{"compound": "AlCu", "space_group": "P6/mmm", "system": "uniaxially strained by -2.4% along [1-100]", "method": "DFT-HSE06", "remark": "doubtful: differences from other cells or methods may come from unequal k-meshes, smearings or other settings; without LO-TO splitting", "highest Γ-point phonon frequency [1/cm]": 348}
{"compound": "Ca2O5Zn3", "space_group": "R-3m", "method": "DFT-PBEsol", "lowest optical phonon frequency at Γ (imaginary shown as negative) [1/cm]": 74.65, "orientation-averaged phonon thermal conductivity at 300 K [W m⁻¹ K⁻¹]": 3.224, "lattice thermal conductivity perpendicular to the c axis at 300 K [W m⁻¹ K⁻¹]": 3.516, "lattice thermal conductivity κ_L along c at 300 K [W m⁻¹ K⁻¹]": 2.641, "isotopically pure lattice thermal conductivity κ_pure at 300 K, averaged over x, y and z [W m⁻¹ K⁻¹]": 3.241}
{"compound": "GeTiV", "space_group": "I4/mmm", "method": "PBEsol+DMFT", "largest long-lived d-shell local moment in the paramagnetic state [μB]": 0.183, "largest instantaneous d-shell moment m_inst [μB]": 1.851, "quasiparticle mass renormalization": 1.245}
{"compound": "stannic chloride", "space_group": "P-43m", "method": "r2SCAN+D3(BJ)", "lowest optical phonon frequency at Γ (imaginary shown as negative) [1/cm]": 82.69}
{"compound": "Ti2V3Ni", "space_group": "R-3m", "method": "AM05", "density of states within about 0.2 eV of the Fermi energy [states/eV per atom]": 0.943}
{"compound": "TiS", "space_group": "P63/mmc", "system": "-1.2% uniaxial strain along [1-100]", "method": "DFT-r2SCAN", "a-axis lattice constant [Å]": 3.242, "cell parameter along the c axis [Å]": 6.430, "density [g/cc]": 4.497, "⟨d_NN⟩ [Å]": 2.468, "shortest S–X distance (X in the first shell) [Å]": 2.468, "maximum first-shell bond length around sulfur [Å]": 2.476, "expt.": "unstrained TiS (NiAs type, P63/mmc): a = 3.299, c = 6.38 Å (298 K); unstrained TiS (P63/mmc): density 4.57 g/cm³ (x-ray)"}
{"compound": "BaCuGe", "space_group": "P6_3/mmc", "method": "DFT-r2SCAN", "ρλ figure of merit for c-axis transport [10⁻¹⁶ Ω m²]": 41.29}
{"compound": "CoPtSi4", "space_group": "P4/mmm", "system": "external pressure of 9 GPa", "method": "DFT-PBEsol", "ρ_ab (phonon-limited, 300 K) [μΩ-cm]": 11.88, "c-axis resistivity due to electron-phonon scattering at 300 K [μΩ-cm]": 16.06, "electron-phonon coupling strength λ": 0.326, "300 K electron mean free path [nm]": 13.31}
{"compound": "AlMg3Y3Zn2", "space_group": "P-62m", "method": "DFT-HSE06", "density of states within about 0.2 eV of the Fermi energy [states/eV per atom]": 0.388}
{"compound": "MoNiSi2", "space_group": "Cm", "method": "optB88-vdW", "density of states within about 0.2 eV of the Fermi energy [states/eV per atom]": 0.537, "average v_F [10⁵ m/s]": 2.778}
{"compound": "AsIn4P3", "space_group": "P3m1", "system": "uniaxially strained by +2.4% along [0001]", "method": "GFN1-xTB (tight binding)", "remark": "without LO-TO splitting", "highest Γ-point phonon frequency [1/cm]": 335}
{"compound": "F6NO2Pt", "space_group": "Cmmm", "system": "external pressure of 3 GPa", "method": "TM", "density of states within about 0.2 eV of the Fermi energy [states/eV per atom]": 0.574, "spin polarization near the Fermi level [%]": -81.15, "largest on-site spin moment [μB]": 0.464}